Calculated properties

Task: estimate the HSE06@PBE result for hexagonal LiZnSb (P63mc) (at 1.5 GPa).
Answer: calculated band gap 1.0 eV

Task: estimate the GGA-PBEsol result for HfLiTeSe (R3m) (at 8 GPa).
Answer: density of states within about 0.2 eV of the Fermi level 0.376 states/eV per atom and mean Fermi velocity 5.556 10⁵ m/s